Calculated properties

At the r2SCAN+U level, Sr₂NiIrO₆ (P2₁/c) shows a magnetic moment of 0.00 μ_B/atom.

At the r²SCAN level, Zr₃Tl₂B₄ (P3̄m1) shows a magnetic moment of 0.08 μ_B/atom.

At the r²SCAN level, NaSr₂CoN₃ (P2₁/m) shows a magnetic moment of 0.00 μ_B/atom.

According to HSEsol, Na19Ag4InGe8Se28 (P-1) has a magnetic moment of 0.00 μ_B/atom.